Calculations on a Si atom (in SiH; bonded to H, and to 4 Ta of the surface) of reacted SiH2Cl2 (split into SiH (on Ta), H (on Ta) and 2 × Cl (on Ta)) on pristine tantalum (110) substrate (coverage 0.81 per nm²) with r2SCAN+rVV10 (remark: other products may be lower) yield an interatomic distance between bonded Si and H atoms of 1.50 Å, a smallest r(Si–Ta) to a substrate atom of 2.51 Å, a largest Si(adsorbate)–Ta(surface) bond distance of 2.85 Å and a height above the topmost non-hydrogen atom of the adsorbate-free surface of 1.8 Å.

With r2SCAN+rVV10, we obtain for a Si atom (in H8NSi3; bonded to 2 H and N, and to F of the surface) of reacted trisilylamine (split into FH8NSi3 (with F from the slab, with no bond to the surface) and H (on Si)) on Si(100)-(2×1) with two F atoms per dimer, one at each end (coverage 0.85 per nm²) (remark: other products may be lower) an interatomic distance between bonded Si and H atoms of 1.47 Å, an interatomic distance between bonded Si and N atoms of 1.71 Å, a Si(adsorbate)-F(surface) bond distance of 1.62 Å and a height above the topmost non-hydrogen atom of the adsorbate-free surface of 1.5 Å.